Within r2SCAN ΔSCF, substitutional beryllium adjacent to substitutional aluminum in diamond (C) (charge -1, atom: Be with 6 C at 1.62 to 1.93 Å and 1 Al at 1.96 Å, part of the defect) (remark: such values missed their lab check, which had only other elements; one k-point can split like atoms by about 0.3 eV) is found to have a Be 1s BE shift referenced to the beryllium-on-carbon defect with charge -2 of 5.55 eV.
Within PBEsol ΔSCF on r2SCAN geometries, a scandium-on-aluminum substitution adjacent to a beryllium-on-aluminum substitution in wurtzite AlN (charge -1, atom: Be with 4 N at 1.78 to 1.92 Å, part of the defect) (remark: such values missed their lab check, which had only other elements) is found to have a Be 1s BE shift referenced to the beryllium-on-aluminum defect with charge -1 of 0.00 eV.
A fluorine-on-oxygen substitution adjacent to a fluorine-on-oxygen substitution in alpha-BeO (charge 0, atom: Be with 1 F at 1.53 Å, 2 O at 1.63 to 1.68 Å and 1 Be at 2.16 Å, 1.4 Å from the defect) was studied in PBEsol ΔSCF on r2SCAN geometries (remark: such values missed their lab check, which had only other elements), where its ΔEB(Be 1s) relative to the perfect crystal equals -0.78 eV.
A silicon-on-indium substitution adjacent to a beryllium-on-indium substitution in zinc-blende InP (#216) (charge 0, atom: Be with 4 P at 2.22 to 2.37 Å, part of the defect) was studied in HSE06 ΔSCF on r2SCAN geometries (remark: such values missed their lab check, which had only other elements; one k-point can split like atoms by about 0.3 eV), where its Be 1s BE shift referenced to the beryllium-on-indium defect with charge -1 equals 0.44 eV.